Relaxed structures from a DFT study of Ga on As's site at the Ga core of the Lomer edge dislocation in GaAs (F-43m)

They can include metastable forms and reference structures, such as a clean host or a free molecule. Learned potentials proposed many of the starting structures, and made any amorphous part.

The defect in the dipole's cell (As279Ga281), relaxed in r2SCAN:
560
Lattice="19.9079 -20.1493 -2.0116 19.9108 20.1493 1.9971 0 0 16.0337" pbc="T T T"
Ga 8.617 -6.759 -0.068
Ga 11.752 -1.185 -0.053
Ga 19.968 -17.996 -0.006
As 22.059 -16.558 -0.007
As 18.084 -16.512 -0.006
Ga 24.422 -12.26 -0.008
Ga 20.432 -12.239 -0.006
Ga 16.537 -12.14 -0.004
Ga 12.628 -11.99 -0.003
As 26.504 -10.861 -0.009
As 22.439 -10.794 -0.008
As 10.611 -10.689 -0.004
As 14.627 -10.679 -0.005
As 18.519 -10.747 -0.005
Ga 12.567 -6.676 -0.002
Ga 16.451 -6.545 0.006
Ga 20.331 -6.458 -0.003
Ga 24.356 -6.452 -0.007
Ga 28.462 -6.362 -0.009
Ga 32.595 -6.362 -0.009
As 10.557 -5.392 -0.036
As 6.756 -5.262 -0.036
As 14.448 -5.203 0.009
As 18.309 -5.021 -0.002
As 22.287 -5.016 -0.006
As 26.341 -4.965 -0.009
As 34.718 -4.964 -0.011
As 30.53 -4.845 -0.012
Ga 5.653 -0.788 -0.004
Ga 15.632 -0.808 -0.008
Ga 1.596 -0.731 0.004
Ga 19.658 -0.738 -0.006
Ga 23.707 -0.698 -0.007
Ga 37.358 -0.694 -0.011
Ga 27.811 -0.623 -0.008
Ga 33.252 -0.621 -0.01
As 19.591 -19.409 1.992
Ga 18.294 -15.093 1.997
Ga 22.261 -15.13 1.996
As 20.327 -13.665 1.997
As 24.341 -13.712 1.996
As 16.473 -13.52 1.999
Ga 18.51 -9.352 1.998
Ga 26.491 -9.373 1.995
Ga 30.526 -9.38 1.994
Ga 10.6 -9.347 2.001
Ga 14.607 -9.332 2
Ga 22.435 -9.348 1.996
As 8.6 -8.024 2.002
As 12.599 -8.019 2
As 16.553 -7.927 1.999
As 20.445 -7.885 1.997
As 24.448 -7.913 1.995
As 28.507 -7.858 1.994
Ga 10.218 -4.162 2.004
Ga 7.318 -4.064 1.999
Ga 14.132 -3.833 2
Ga 18.036 -3.609 1.998
Ga 22.07 -3.585 1.997
Ga 26.197 -3.512 1.995
Ga 34.881 -3.512 1.993
Ga 30.535 -3.358 1.994
As 12.078 -2.537 2.002
As 5.558 -2.251 2.003
As 15.929 -2.22 1.998
As 19.957 -2.15 1.998
As 24.016 -2.118 1.996
As 37.075 -2.119 1.992
Ga 8.806 -2.032 2.002
As 28.213 -2.025 1.995
As 32.861 -2.025 1.993
Ga 13.033 1.931 2
Ga 8.21 1.956 2.003
Ga 4.08 2.116 2.005
Ga 17.161 2.104 1.998
Ga 21.177 2.144 1.997
Ga 25.121 2.199 1.996
Ga 35.936 2.204 1.992
Ga 28.794 2.673 1.994
Ga 32.262 2.674 1.994
As 10.622 3.147 2.001
As 6.253 3.5 2.003
As 14.981 3.48 1.999
As 19.085 3.584 1.998
As 23.059 3.629 1.997
As 26.768 3.92 1.995
As 34.287 3.924 1.993
As 30.527 4.269 1.994
Ga 8.597 7.745 2.002
Ga 12.635 7.743 2.001
Ga 16.712 7.877 2
Ga 20.702 7.897 1.998
Ga 24.593 7.993 1.996
Ga 28.507 8.155 1.993
As 10.617 9.266 2.001
As 14.637 9.284 2
As 18.695 9.344 1.999
As 22.612 9.389 1.995
As 26.5 9.453 1.994
Ga 24.661 13.566 1.992
Ga 16.793 13.696 2.003
Ga 20.812 13.688 2.006
As 18.865 15.137 2.001
As 22.842 15.129 2.003
Ga 19.965 -18.003 3.998
As 22.057 -16.564 3.994
As 18.082 -16.515 3.998
Ga 24.422 -12.259 4
Ga 20.432 -12.24 4
Ga 16.537 -12.141 4.003
Ga 12.628 -11.99 4.003
As 26.503 -10.86 3.999
As 22.439 -10.793 3.999
As 10.611 -10.689 4.005
As 14.627 -10.679 4.004
As 18.519 -10.748 4.002
Ga 12.569 -6.677 4.003
Ga 16.452 -6.546 3.993
Ga 20.331 -6.458 3.997
Ga 24.356 -6.452 3.998
Ga 28.462 -6.362 3.997
Ga 32.596 -6.362 3.996
As 10.559 -5.394 4.04
As 6.758 -5.261 4.037
As 14.449 -5.204 3.991
As 18.309 -5.022 3.997
As 22.286 -5.016 3.999
As 26.341 -4.965 3.999
As 34.719 -4.964 3.997
As 30.53 -4.845 3.999
Ga 5.655 -0.788 4.011
Ga 15.633 -0.808 4.004
Ga 1.597 -0.731 4.006
Ga 19.659 -0.737 4.001
Ga 23.708 -0.697 4
Ga 37.358 -0.694 3.994
Ga 27.811 -0.623 3.998
Ga 33.251 -0.62 3.996
As 13.454 0.54 3.999
As 3.731 0.686 3.994
As 17.524 0.694 3.999
As 21.563 0.74 3.999
As 25.611 0.81 3.999
As 35.452 0.811 3.993
As 29.284 1.335 3.998
As 31.774 1.336 3.997
Ga 10.617 4.668 4.009
Ga 6.4 4.94 4.011
Ga 14.825 4.924 4.004
Ga 18.877 5.009 4.002
Ga 22.844 5.044 4.001
Ga 26.677 5.293 3.999
Ga 34.374 5.297 3.997
Ga 30.525 5.568 3.998
As 8.579 6.243 4.008
As 12.653 6.24 4.006
As 16.793 6.422 4.003
As 20.81 6.473 4.002
As 24.661 6.617 4
As 28.513 6.824 3.999
As 32.536 6.826 3.997
Ga 14.652 10.774 4.004
Ga 18.701 10.791 4.003
Ga 22.62 10.781 4.001
Ga 26.52 10.797 4
As 16.696 12.234 4.004
As 24.575 12.205 4
As 12.638 12.291 4.005
As 20.692 12.255 4.002
Ga 23.229 16.532 4.001
Ga 19.126 16.566 4.003
As 21.278 17.993 4.002
Ga 8.618 -6.76 4.072
Ga 11.757 -1.183 4.058
As 7.763 0.659 4.067
Ga 9.343 -1.147 4.15
As 19.567 -19.399 6.005
Ga 18.293 -15.096 6.004
Ga 22.26 -15.133 6.001
As 20.326 -13.668 6.002
As 24.33 -13.7 6.011
As 16.474 -13.522 6.006
Ga 10.622 -9.369 6.023
Ga 26.49 -9.37 6.002
Ga 30.526 -9.378 6.001
Ga 14.61 -9.332 6.008
Ga 18.508 -9.349 6.003
Ga 22.433 -9.344 6
As 12.603 -8.019 6.011
As 16.552 -7.921 6
As 20.444 -7.882 6.001
As 24.447 -7.911 6.002
As 28.507 -7.856 6.002
Ga 10.592 -4.014 6.018
Ga 6.847 -3.866 6.023
Ga 14.362 -3.862 6.01
Ga 18.131 -3.615 6.006
Ga 22.107 -3.588 6.005
Ga 26.209 -3.512 6.003
Ga 34.849 -3.51 6.001
Ga 30.529 -3.352 6.002
As 12.422 -2.507 6.01
As 5.145 -2.194 6.004
As 16.082 -2.206 6.005
As 20.024 -2.144 6.004
As 24.041 -2.115 6.003
As 37.014 -2.112 5.998
As 28.217 -2.022 6.002
As 32.84 -2.021 6
Ga 13.035 1.923 6.01
Ga 4.075 2.104 6.008
Ga 17.162 2.101 6.004
Ga 21.178 2.142 6.004
Ga 25.122 2.198 6.004
Ga 35.934 2.202 5.997
Ga 28.793 2.673 6.002
Ga 32.261 2.674 6.001
As 10.621 3.152 6.02
As 6.224 3.527 6.034
As 14.981 3.478 6.007
As 19.085 3.582 6.004
As 23.059 3.627 6.004
As 26.767 3.92 6.002
As 34.286 3.923 6
As 30.527 4.269 6.002
Ga 8.597 7.746 6.012
Ga 12.636 7.744 6.01
Ga 16.712 7.877 6.007
Ga 20.702 7.897 6.006
Ga 24.593 7.993 6.004
Ga 28.507 8.155 6.005
As 10.617 9.267 6.01
As 14.637 9.285 6.008
As 18.695 9.344 6.007
As 22.612 9.389 6.005
As 26.5 9.453 6.005
Ga 24.663 13.566 6.007
Ga 16.794 13.697 6.005
Ga 20.813 13.688 5.998
As 18.866 15.137 6.004
As 22.844 15.129 6
As 8.601 -8.085 6.059
As 8.774 -2.497 6.072
Ga 8.19 2.013 6.056
Ga 19.958 -17.997 8.011
As 22.047 -16.553 8.01
As 18.077 -16.51 8.011
Ga 20.432 -12.242 8.008
Ga 24.412 -12.243 8.008
Ga 16.54 -12.144 8.011
Ga 12.636 -11.999 8.018
As 26.502 -10.857 8.007
As 22.432 -10.784 8.007
As 10.618 -10.704 8.025
As 14.631 -10.681 8.012
As 18.52 -10.747 8.008
Ga 8.629 -6.685 8.021
Ga 12.582 -6.675 8.015
Ga 16.481 -6.562 8.011
Ga 20.348 -6.464 8.009
Ga 24.363 -6.454 8.008
Ga 28.464 -6.361 8.007
Ga 32.589 -6.362 8.006
As 10.602 -5.36 8.015
As 6.724 -5.233 8.02
As 14.487 -5.224 8.013
As 18.334 -5.029 8.009
As 22.3 -5.018 8.009
As 26.346 -4.965 8.007
As 34.706 -4.965 8.005
As 30.527 -4.843 8.006
Ga 9.393 -1.213 8.044
Ga 11.823 -1.23 8.017
Ga 5.568 -0.807 8.016
Ga 15.659 -0.815 8.012
Ga 1.557 -0.734 8.017
Ga 19.673 -0.74 8.01
Ga 23.715 -0.699 8.008
Ga 37.339 -0.695 8.004
Ga 27.813 -0.623 8.007
Ga 33.243 -0.621 8.005
As 13.468 0.541 8.014
As 7.755 0.565 8.017
As 3.689 0.708 8.017
As 17.538 0.699 8.01
As 21.571 0.742 8.008
As 25.614 0.811 8.008
As 35.44 0.815 8.002
As 29.283 1.336 8.006
As 31.772 1.337 8.005
Ga 10.619 4.672 8.02
Ga 14.824 4.923 8.012
Ga 6.387 4.961 8.029
Ga 18.876 5.007 8.009
Ga 22.843 5.043 8.008
Ga 26.676 5.292 8.007
Ga 34.374 5.296 8.003
Ga 30.526 5.567 8.006
As 8.577 6.247 8.018
As 12.654 6.243 8.016
As 16.792 6.421 8.011
As 20.808 6.472 8.009
As 24.66 6.616 8.008
As 28.514 6.822 8.008
As 32.536 6.826 8.005
Ga 14.653 10.777 8.01
Ga 18.701 10.794 8.008
Ga 22.616 10.782 8.011
Ga 26.499 10.776 8.024
As 16.695 12.236 8.01
As 24.571 12.203 8.015
As 12.638 12.293 8.012
As 20.69 12.26 8.005
Ga 23.012 16.539 8.009
Ga 19.04 16.565 8.012
As 21.12 18.012 8.007
As 19.567 -19.399 10.016
Ga 18.295 -15.095 10.017
Ga 22.259 -15.131 10.017
As 20.326 -13.664 10.017
As 24.33 -13.698 10.006
As 16.476 -13.521 10.018
Ga 18.518 -9.356 10.015
Ga 26.492 -9.371 10.012
Ga 30.526 -9.378 10.011
Ga 10.612 -9.346 10.017
Ga 14.616 -9.335 10.016
Ga 22.438 -9.346 10.015
As 8.603 -8.032 10.018
As 12.612 -8.02 10.017
As 16.564 -7.931 10.016
As 20.451 -7.886 10.015
As 24.451 -7.913 10.013
As 28.507 -7.856 10.011
Ga 10.602 -4.021 10.018
Ga 6.841 -3.863 10.018
Ga 14.373 -3.862 10.017
Ga 18.141 -3.618 10.015
Ga 22.114 -3.589 10.013
Ga 26.211 -3.512 10.012
Ga 34.842 -3.512 10.01
Ga 30.527 -3.352 10.011
As 8.779 -2.502 10.018
As 12.43 -2.509 10.019
As 5.128 -2.202 10.02
As 16.093 -2.208 10.016
As 20.031 -2.144 10.014
As 24.045 -2.115 10.013
As 37.005 -2.112 10.008
As 28.218 -2.022 10.011
As 32.835 -2.021 10.01
Ga 8.177 1.94 10.02
Ga 13.036 1.927 10.017
Ga 4.062 2.116 10.022
Ga 17.166 2.103 10.014
Ga 21.179 2.142 10.013
Ga 25.122 2.197 10.013
Ga 35.931 2.202 10.007
Ga 28.792 2.672 10.011
Ga 32.261 2.673 10.01
As 10.613 3.139 10.018
As 6.237 3.502 10.02
As 14.983 3.48 10.017
As 19.087 3.585 10.015
As 23.059 3.627 10.012
As 26.767 3.919 10.011
As 34.285 3.923 10.008
As 30.526 4.268 10.01
Ga 12.638 7.749 10.016
Ga 8.597 7.752 10.018
Ga 16.711 7.877 10.015
Ga 20.698 7.894 10.014
Ga 24.585 7.984 10.018
Ga 28.508 8.15 10.015
As 10.617 9.271 10.017
As 14.638 9.288 10.016
As 18.693 9.345 10.014
As 22.608 9.385 10.014
As 26.494 9.439 10.025
Ga 24.644 13.577 10.016
Ga 16.779 13.693 10.016
Ga 20.788 13.681 10.014
As 18.84 15.131 10.014
As 22.8 15.12 10.011
Ga 19.965 -18.002 12.024
As 22.057 -16.562 12.024
As 18.083 -16.514 12.022
Ga 24.422 -12.258 12.018
Ga 20.432 -12.238 12.021
Ga 16.539 -12.14 12.022
Ga 12.636 -11.998 12.017
As 26.504 -10.86 12.016
As 22.44 -10.791 12.019
As 10.618 -10.703 12.01
As 14.63 -10.679 12.022
As 18.52 -10.745 12.024
Ga 8.628 -6.685 12.016
Ga 12.582 -6.675 12.019
Ga 16.481 -6.562 12.021
Ga 20.347 -6.463 12.02
Ga 24.363 -6.454 12.017
Ga 28.464 -6.362 12.016
Ga 32.589 -6.362 12.015
As 10.602 -5.36 12.021
As 6.724 -5.234 12.016
As 14.487 -5.223 12.021
As 18.333 -5.029 12.02
As 22.3 -5.018 12.018
As 26.346 -4.965 12.016
As 34.705 -4.965 12.015
As 30.527 -4.843 12.015
Ga 9.393 -1.213 11.992
Ga 11.823 -1.23 12.02
Ga 5.567 -0.807 12.024
Ga 15.659 -0.815 12.019
Ga 1.557 -0.734 12.026
Ga 19.673 -0.739 12.019
Ga 23.714 -0.698 12.018
Ga 37.338 -0.694 12.013
Ga 27.813 -0.622 12.016
Ga 33.243 -0.621 12.015
As 13.468 0.541 12.02
As 7.755 0.565 12.023
As 3.689 0.708 12.026
As 17.538 0.699 12.019
As 21.571 0.743 12.018
As 25.614 0.811 12.018
As 35.44 0.817 12.013
As 29.283 1.337 12.016
As 31.772 1.338 12.015
Ga 10.619 4.673 12.015
Ga 14.824 4.924 12.021
Ga 6.387 4.962 12.01
Ga 18.874 5.007 12.02
Ga 22.837 5.036 12.019
Ga 26.675 5.288 12.017
Ga 34.381 5.29 12.015
Ga 30.528 5.563 12.016
As 8.577 6.248 12.019
As 12.654 6.245 12.019
As 16.792 6.423 12.021
As 20.807 6.471 12.02
As 24.655 6.605 12.017
As 28.514 6.814 12.016
As 32.543 6.815 12.015
Ga 14.649 10.775 12.021
Ga 18.695 10.79 12.02
Ga 22.61 10.78 12.017
Ga 26.51 10.802 12.016
As 16.689 12.233 12.021
As 24.562 12.205 12.016
As 12.635 12.292 12.022
As 20.68 12.255 12.018
Ga 22.994 16.531 12.018
Ga 19.027 16.561 12.02
As 21.106 18.01 12.019
As 19.591 -19.409 14.03
Ga 18.294 -15.093 14.024
Ga 22.262 -15.129 14.024
As 20.327 -13.665 14.024
As 24.341 -13.712 14.022
As 16.474 -13.52 14.026
Ga 10.621 -9.369 14.012
Ga 26.491 -9.372 14.021
Ga 30.526 -9.379 14.02
Ga 14.609 -9.33 14.026
Ga 18.508 -9.347 14.029
Ga 22.435 -9.347 14.024
As 8.601 -8.085 13.979
As 12.602 -8.018 14.024
As 16.551 -7.92 14.033
As 20.446 -7.883 14.026
As 24.448 -7.912 14.022
As 28.507 -7.857 14.02
Ga 10.591 -4.014 14.018
Ga 6.846 -3.866 14.012
Ga 14.361 -3.862 14.024
Ga 18.13 -3.614 14.023
Ga 22.107 -3.587 14.022
Ga 26.208 -3.512 14.02
Ga 34.849 -3.51 14.018
Ga 30.529 -3.351 14.019
As 8.772 -2.497 13.962
As 12.42 -2.506 14.027
As 5.144 -2.194 14.036
As 16.081 -2.206 14.026
As 20.023 -2.143 14.024
As 24.041 -2.115 14.023
As 37.014 -2.112 14.019
As 28.217 -2.022 14.021
As 32.84 -2.021 14.02
Ga 13.034 1.923 14.023
Ga 8.191 2.013 13.983
Ga 4.074 2.104 14.035
Ga 17.161 2.101 14.025
Ga 21.176 2.14 14.025
Ga 25.121 2.196 14.023
Ga 35.935 2.201 14.02
Ga 28.793 2.672 14.021
Ga 32.263 2.673 14.02
As 10.621 3.153 14.015
As 6.225 3.528 14.005
As 14.98 3.478 14.026
As 19.084 3.582 14.026
As 23.058 3.625 14.025
As 26.767 3.918 14.022
As 34.288 3.921 14.022
As 30.528 4.267 14.021
Ga 8.597 7.747 14.026
Ga 12.635 7.745 14.026
Ga 16.711 7.878 14.026
Ga 20.698 7.896 14.023
Ga 24.586 7.985 14.016
Ga 28.508 8.151 14.017
As 10.617 9.268 14.026
As 14.636 9.286 14.026
As 18.693 9.346 14.026
As 22.608 9.386 14.021
As 26.494 9.44 14.008
Ga 24.644 13.577 14.017
Ga 16.779 13.693 14.025
Ga 20.788 13.68 14.024
As 18.84 15.131 14.025
As 22.8 15.119 14.025
Ga 9.337 -1.147 15.885
As 13.451 0.538 16.034
As 3.73 0.687 16.048
As 7.76 0.661 15.971
As 17.523 0.694 16.031
As 21.562 0.739 16.029
As 25.61 0.809 16.028
As 35.452 0.811 16.024
As 29.285 1.334 16.025
As 31.775 1.335 16.025
Ga 10.617 4.669 16.027
Ga 6.4 4.941 16.029
Ga 14.824 4.925 16.029
Ga 18.876 5.009 16.028
Ga 22.843 5.044 16.027
Ga 26.676 5.293 16.024
Ga 34.375 5.298 16.024
Ga 30.527 5.568 16.023
As 8.579 6.244 16.029
As 12.653 6.241 16.029
As 16.792 6.422 16.029
As 20.809 6.473 16.028
As 24.661 6.617 16.025
As 28.514 6.822 16.023
As 32.537 6.826 16.023
Ga 14.652 10.775 16.031
Ga 18.701 10.794 16.032
Ga 22.615 10.782 16.024
Ga 26.499 10.777 16.01
As 16.694 12.236 16.031
As 24.57 12.203 16.018
As 12.637 12.292 16.031
As 20.69 12.261 16.032
Ga 23.011 16.539 16.027
Ga 19.04 16.565 16.028
As 21.119 18.012 16.031
